Computed values

LDA gives an ultrathin sheet of BiVTe3 (remark: doubtful) a work function of 4.19 eV. PBE predicts that Y2Fe17C3 [R-3m, rhombohedral] has a density of states within about 0.4 eV of the Fermi level of 0.833 states/eV per atom, a spin polarisation near the Fermi level of -13.03 % and a largest spin moment on one atom of 2.624 μB. r2SCAN gives Ni3In3Sn2 [Pm] (on the lattice of Ni3Ag3Sn2) a density of states within about 0.2 eV of the Fermi level of 0.428 states/eV per atom. RPBE gives Sn3N4 [I-43d] (remark: doubtful: it includes the strain energy of another functional's geometry) an energy of formation of 0.48 eV per atom. PBEsol predicts that a sheet of Fe2PCl has a spin polarisation near the Fermi level of -8.93 % and a largest spin moment on one atom of 2.082 μB. PET-OMat-S (machine-learned potential) predicts that CrSnO3 [R3] (remark: not the ground state) has a bulk modulus of 143 GPa. SevenNet-0 (machine-learned potential) predicts that MgZn6O7 [Cm] (+1.5% biaxial strain in the (001) plane) has a volume of 12.5 Å³ per atom. AM05 predicts that Ge7C [Cm, monoclinic] (remark: doubtful: it includes the strain energy of another functional's geometry) has an energy of formation of 0.28 eV per atom. PBEsol predicts that Na2CoGeO4 [Pmn21, orthorhombic] (-1% isotropic strain within the (100) plane) has a lattice constant a of 6.408 Å, a lattice constant b of 6.147 Å, a lattice constant c of 5.300 Å, a density of 3.842 g/cm³, a mean distance to the nearest neighbour of 1.905 Å and a shortest distance from Ge to its first shell of neighbours of 1.760 Å. PBE gives YInSc5N7 [Cm, monoclinic] (+1% isotropic strain within the (001) plane) a volume of 12.4 Å³ per atom. SevenNet-l3i5 (machine-learned potential) gives GeSi2O6 [C2, monoclinic] (+2% isotropic strain within the (001) plane) a volume of 14.1 Å³ per atom. PBE predicts that Zn2Hg2S3Se [Pmm2, orthorhombic] (+1.6% strain along [100], no Poisson relaxation) (remark: doubtful: the gap is so narrow that the bands may be inverted) has a mean electron mass of 0.04 electron masses.